Crystal	Space group	System	Method	Remark	Result
gaseous Ti(OiPr)	-	name: isopropoxotitanium	CCSD(T)//ωB97X-D3(BJ)	not checked against measurements	vertical detachment energy of the anion 0.95 eV
polar orthorhombic (Pca21) Hf₀.₅Zr₀.₅O₂ with Lu on 6.25% of the cation sites and compensating vacancies on 1.56% of the O sites	-	mechanically free, single Hf₁₅Zr₁₅Lu₂O₆₃ SQS, monodomain, long axis as 1, polarization as 3, sign of P taken from the fluorite reference	DFT-HSE06	not checked against measurements	elastic stiffness constant C44 88 GPa; elastic stiffness constant C55 78 GPa; elastic stiffness constant C66 115 GPa
cubic intermetallic LiPt₂	Fd3̄m	r2SCAN-relaxed structure	r2SCAN + spin-orbit coupling	-	areal ballistic conductance for transport normal to the (001) plane 0.564 ×10¹⁵ S/m²; areal ballistic conductance for transport normal to the (110) plane 0.566 ×10¹⁵ S/m²; areal ballistic conductance for transport normal to the (111) plane 0.542 ×10¹⁵ S/m²
O vacancy with added N near the amorphous HfO₂/amorphous InGaZn₄O₇ interface	-	within non-crystalline HfO₂, 0.2 Å from interface no. 1	HISS	one site in one model; the defect moves or rebonds away from this site; a lower structure may be missing; includes a wider rearrangement of the stack; not checked against measurements	E_b(N) at constant q = +2 (vs. free N atom, E_b > 0 means bound) 0.56 eV; nitrogen binding energy (positive when bound, relative to the free atom) for E_F at the top of the valence band of amorphous InGaZn₄O₇ 2.07 eV; binding energy E_b referenced to an isolated N atom, positive for a bound state, for the Fermi level at the middle of the amorphous InGaZn₄O₇ band gap 0.56 eV
first intermediate in the aqueous cleavage of the Ge-Si bond of Ge(OSiH3)3-SiH3 (a cluster model of SiGe under its native oxide) by HF2⁻	-	3 further explicit waters, etchant at 1 mol/L, associative path; at this point: adduct	B3LYP-D4/C-PCM	-	Ge–Si(leaving group) distance 2.385 Å; length of the new Ge-F bond 2.003 Å; angle of the new bond relative to the bond to the leaving group 85 degrees
α-quartz SiO₂	-	Nᵢ center, overall spin moment 0 μB when the defect charge is -1, 1 μB when it is -2, metastable arrangement when it is -1	DD-r2SCAN	a lower electronic state was found; one charge is never the lowest (negative U); from an extrapolated curve; such values missed their lab check	reorganization energy in charge state -2, from the optimized geometry of charge state -1 5.97 eV
bare amorphous Al₂O₃ surface	-	reaction Al(Me2amd)* + H(Me2amd)(g) → Al(Me2amd)2* + H* (on O) (Me2amd = N,N'-dimethylacetamidinate) at a top Al atom (originally bonded to 3 O), A = 1.11 nm² per surface cell	ωB97M-V//r2SCAN+rVV10	not checked against measurements; a state may be metastable; crowded by its periodic images; one patch of a glass that a learned potential made	ΔE_uptake of the ligand -1.45 eV
amorphous InGaZnO₄ (a-InGaZnO₄)	-	O atom (bonded to 2 In and 2 Zn; 3.43 Å from the defect) at interstitial H (charge +1; as a hydroxyl; nearest metals Ga at 2.4 Å, In at 2.6 Å, Ga at 2.8 Å, Ga at 2.9 Å and Zn at 3.0 Å)	DFT-r2SCAN	such values missed their lab check; a learned potential made the glass; includes a lasting rearrangement of the glass	¹⁷O quadrupolar coupling constant C_Q 2.85 MHz; electric-field-gradient (EFG) asymmetry η 0.27
elementary step *Zn(acac) → *Zn + *acac over Co(0001)	-	acac: acetylacetonate	r2SCAN+rVV10//rev-vdW-DF2	this method puts whole depositions too far uphill	Δ_rE for separately adsorbed species -0.12 eV
hexagonal indium arsenide InAs	P6₃mc	γ-line for a rigid shift of 1/3[21̄1̄0] on the (0001) plane, shuffle-set slip	HSE06 on r2SCAN geometries	not checked against measurements; the cell has little or no gap	unstable stacking energy, atoms relaxed laterally as well as along the fault normal 827 mJ/m²
amorphous In-Ga-Zn oxide (In:Ga:Zn = 1:3:6)	-	Zn atom (bonded to 4 O; to 5 O without the defect; 2.01 Å from the defect) at an O vacancy (charge 0; the missing O was bonded to 1 Ga and 3 Zn; nearest metals Zn at 1.5 Å, Ga at 1.5 Å, Zn at 2.0 Å, Zn at 2.3 Å and Zn at 3.4 Å)	DFT-r2SCAN	not checked against measurements; a learned potential made the glass; with the core hole its sign may differ	initial-state Zn 1s core-level binding energy shift relative to the Zn average in the defect-free film 0.90 eV; initial-state contribution to the Zn 1s binding energy shift, referenced to the same atom with no defect present 0.51 eV
SiC	P63mc	interstitial Si at the Si core of the basal 30° Shockley partial, 4H polytype, Burgers vector 1/3⟨1-100⟩, line along ⟨11-20⟩, glide plane (0001), core structure: glide set, with its core atoms paired along the line, one defect per 12.3 Å of line	HSE06 on r2SCAN geometries	the same calculation in r2SCAN missed its lab check in Si	defect–dislocation interaction energy at E_F = E_g/2 above the VBM, attraction counted as positive, charge +1 at the core and +2 in bulk 2.00 eV; dislocation binding energy of the defect with charge +2, positive if attractive 1.90 eV; dislocation binding energy of the defect with charge 0, positive if attractive 3.14 eV
cubic intermetallic Mo₃Al	Pm3̄n	-	DFT-PBEsol	not checked against measurements	Schottky formation energy per f.u. (isolated vacancies) 12.92 eV; energy to form two complementary antisites, unbound and far apart 2.70 eV; formation energy of an Mo Frenkel pair (isolated vacancy and interstitial) 10.87 eV; formation energy of an Al Frenkel pair (isolated vacancy and interstitial) 10.23 eV
reaction SiCl₃(NSi₂H₆)(g) → SiCl₃(g) + NSi₂H₆(g)	-	-	CCSD(T)//ωB97X-D3(BJ)	not checked against measurements	bond dissociation energy (BDE) at 0 K 5.06 eV
SiBr4 adsorbed on Si-terminated C54-TiSi2(111)	-	-	detailed balance with unit sticking on r2SCAN+rVV10//rev-vdW-DF2	the same calculation in rev-vdW-DF2 missed its lab check on binding energies	log10 k_des (s⁻¹) at 200 °C 12.1; log10 k_des (s⁻¹) at 300 °C 12.8; log10 k_des (s⁻¹) at 400 °C 13.2
perovskite cell of 4 SrTiO₃ units with 1 of its strontium atoms replaced by barium	-	(110) film, +2% epitaxial strain, Pm phase, pseudocubic setting a ≤ b	DFT-PBEsol	the same calculation in r2SCAN+rVV10 missed its lab check; for one orientation of the dopants; the cell is polar, so this may be a frozen ferroelectric's response; r2SCAN+rVV10 missed a lab check of how strain shifts anatase's soft mode; omits the quantum motion that keeps real SrTiO3 non-polar	frequency of the soft mode polarized along a 87 cm^-1; soft-mode wavenumber along b 87 cm^-1; soft-mode frequency along the c axis 87 cm^-1; ratio of the soft-mode dielectric strength to the ionic permittivity along a 0.13; fractional soft-mode contribution to ε_ion along b 0.13; ratio of the soft-mode dielectric strength to the ionic permittivity along c 0.22